crystal & space group & system & method & remark & result \\
\hline
amorphous In-Ga-Zn-O (In:Ga:Zn = 5:1:6) & - & O atom (bonded to 2 In and 2 Zn at 2.01 to 2.16 Å), quenched, defect-free, sample ID 7 & r2SCAN with semicore states & such values missed their lab check; a learned potential made the glass & quadrupole coupling C_Q of ¹⁷O -2.05 MHz \\
amorphous In-Ga-Zn oxide (In:Ga:Zn = 1:3:2) & - & mean spectrum of 8 random O atoms, defect-free, quenched sample 8, 1 eV broadening, energy scale calibrated to ZnO's measured peak & r2SCAN with half a core hole & such values missed their lab check; a learned potential made the glass & onset of the O K-edge absorption (where the cross-section reaches 0.25 Mb) 532.50 eV; centroid of the O K-edge absorption (over 528 to 548 eV) 539.06 eV; peak energy of the O K-edge absorption (the only peak) 538.2 eV \\
thermal Co(EtCp)2 + CH$_3$OH ALD process for Co on the Co(0001) surface & - & doses: 10 Pa for 2 s then 100 Pa for 10 s, with 5 s purges & a mean-field microkinetic model on optB88-vdW//rev-vdW-DF2 (worse than guessing on published processes) & this model missed its lab check; the model has no sink for the precursor's carbon, so any that stays limits growth; saturation is unsure, as dense layers rebuild the surface; no growth of Co, with solid C favoured; that may be false, as this functional puts deposition too far uphill & net Co growth per cycle (100 °C) 0.00 atoms/nm²; net Co growth per cycle (200 °C) 0.00 atoms/nm²; net Co growth per cycle (300 °C) 0.00 atoms/nm²; net Co growth per cycle (400 °C) 0.00 atoms/nm² \\
monoclinic HfO$_2$ & P2$_1$/c & substitutional La on the Hf site complexed with a Li interstitial, global-minimum configuration found for each charge state & HSE06 & not checked against measurements & relaxation volume (charge 0) 18.6 Å³; slope of the formation energy with tensile biaxial strain in the (001) plane (charge 0) -268 meV/%; slope of the formation energy with tensile strain under uniaxial stress along [100] (charge 0) -125 meV/% \\
4H-SiC & - & substitutional P on the Si site complexed with substitutional vanadium on the Si site, 4H polytype, charge +1, spin 1/2, on the quasi-cubic site of Si and the quasi-cubic site of Si, about C1 symmetry, nucleus: Si with 4 C at 1.87 to 1.89 Å, 3.15 Å from the atom with the most spin & DD-PBE0 on HSE06 geometries & the isotropic part lacks core polarization & isotropic ²⁹Si hyperfine coupling a -30.2 MHz; axial ²⁹Si hyperfine coupling b (A∥ = a + 2b) -1.93 MHz \\
SiI$_3$OCH(CH$_2$N(CH$_3$)$_2$)(CH$_3$)* → SiI$_2$OCH(CH$_2$N(CH$_3$)$_2$)(CH$_3$)* + I* over NiSi(010), Ni/Si termination, axes b < a < c & - & - & RPBE//rev-vdW-DF2 & not checked against measurements; the surface itself rearranges; may include a sideways shift of the top layer, which this method favours & reaction energy (each species adsorbed separately) -1.28 eV \\
2H-MoS2 & P63/mmc & F on S's site next to O on S's site, 2H polytype, at the measured lattice, charge +1, C3v symmetry, local vibrational mode: the 3rd highest of 3, mostly of atoms other than the defect's O and F, in a phonon gap & r2SCAN & its lab check passed, but had no case like this & isotope shift of the harmonic wavenumber (¹⁸O in place of ¹⁶O at the defect's O) -0.4 cm-1 \\
Hf_Ga-substituted α-Ga$_2$O$_3$ (R-3c) at an Hf fraction of 1.56% on the Ga site, 6.5×10²⁰ cm⁻³ & - & non-SOC calculation, ordered array of neutral impurities, host at its undoped r2SCAN lattice constants & TASK on r2SCAN geometries & the same calculation in HSE06 missed its lab check & optical effective mass (undoped host with as many electrons in rigid bands) 0.388 m_e; unscreened plasma energy (undoped host with as many electrons in rigid bands) 1.52 eV \\
AlN (P63mc) with C on 2.78% of the Al sites (1.3×10²¹ cm⁻³) & - & periodic array of neutral dopants, at the undoped r2SCAN lattice, site symmetry m, no spin-orbit coupling & r2SCAN & not checked against measurements & shift of the valence band edge on doping (aligned at the host's cores) 0.036 eV; spectral weight kept by the valence band edge 82 %; share of the valence band edge on C 0.1 %; spin splitting of the valence band edge (minority minus majority) 0.004 eV; shift of the conduction band edge on doping (aligned at the host's cores) -0.241 eV; spectral weight kept by the conduction band edge 56 % \\
F⁻-induced Si–Si bond scission in the silicon model cluster Si(SiH$_3$)(OH)$_2$–SiH$_3$ in water & - & plus 2 explicit H2O, etchant conc. 1 M, proceeding associatively & LC-ωPBE-D3(BJ)/SMD//B3LYP-D4 & this method missed its lab check; the change with temperature is unreliable & log10 of the Eyring rate per bond in s⁻¹ (80 °C, 1 mol/L of etchant) 4.0 \\
hexagonal La$_2$O$_3$(0001) hydroxylated to 10.0 OH groups/nm² & - & F atom (in ClF, which has no bond to the surface; bonded to Cl) of reacted ClF3 (split into ClF2 (on La) and F (on La)), coverage 0.83 × 10¹⁴ cm⁻² & r2SCAN+rVV10 & one of several forms of this termination; the surface is metastable, as it has a lower form; other products may be lower & bond length F-Cl 1.74 Å; height above the adsorbate-free surface's top heavy atom 2.1 Å \\
an extra F atom in amorphous Ta75Si25 & - & in one cell, at the highest saddle of the easiest endless path, with nearby atoms Ta 2.14, Ta 2.17, Ta 2.29, Ta 2.31 Å away & r2SCAN & a learned potential made the glass; no mode is imaginary here, as the unstable one also moves the host & vibrational frequency of F in the fixed host (lowest of three modes) 133 cm⁻¹; vibrational frequency of F in the fixed host (middle of three modes) 337 cm⁻¹; vibrational frequency of F in the fixed host (highest of three modes) 404 cm⁻¹ \\
dehydrated amorphous SiO$_2$ with strained, exposed Si sites and 1.4 free OH/nm² & - & C atom (bonded to 2 C and Si) of intact adsorbed SiPh(OMe)3, coverage 0.69 × 10¹⁴ cm⁻² & PBEsol ΔSCF on r2SCAN+rVV10 geometries & not checked against measurements; one small patch, and a learned potential made the glass; the surface is metastable, as it has a lower form; at best metastable, as a reacted form is lower & core-level C 1s binding-energy shift (relative to C bonded to 2 C and Si in gaseous SiPh(OMe)3) 0.82 eV \\
As vacancy near the interface of Al$_2$O$_3$ on As-terminated In$_{0.5}$Ga$_{0.5}$As(001) & - & 6.8 Å into the In$_{0.5}$Ga$_{0.5}$As from interface 1, the upper As-terminated (001) face of In$_{0.5}$Ga$_{0.5}$As against Al$_2$O$_3$, site bonded to 2 Ga + 2 In & HSE06 & one site in one model; one charge is only metastable; this method missed its lab check; includes rebonding & mass-weighted displacement ΔQ between the charge states (+3/+1) 18.0 amu^½ Å \\
W at the Σ11 (332)[1-10] symmetric tilt grain boundary in fcc Cu & - & 0.83 solute atoms per nm² & PBEsol & the same calculation in r2SCAN missed its lab check & segregation energy from its most stable site in bulk Cu (negative if bound) (most stable site) -0.24 eV \\
amorphous In-Zn oxide (In:Zn = 2:1) & - & O atom (bonded to 2 In and 2 Zn; 3.22 Å from the defect) at an O vacancy (charge +2; the missing O was bonded to 2 In and 1 Zn; nearest metals In at 2.1 Å, Zn at 2.4 Å, In at 3.0 Å, Zn at 3.0 Å and In at 3.2 Å) & LAK on r2SCAN geometries & such values missed their lab check; a learned potential made the glass; includes a lasting rearrangement of the glass; the sign means little, as η is near 1 & quadrupole coupling C_Q of ¹⁷O -1.54 MHz \\